Simulation summary

| formula | space group | theory | atomic volume [A^3/atom] |
|---|---|---|---|
| SnCr2 | No. 139 | LDA | 13.5 |